Formula & Symmetry & Method & Remark & Excess enthalpy over a mechanical mixture of F-43m GaN and F-43m GaAs [meV per atom] \\
\hline
Ga2AsN & P-4m2 & DFT (r2SCAN) & - & 347 \\
Ga3As2N & I-4m2 & DFT-PBEsol & doubtful: the cell and its end members may not have kept one structure & 255.6 \\
Ga4AsN3 & P-43m & DFT-PBE & - & 284.8 \\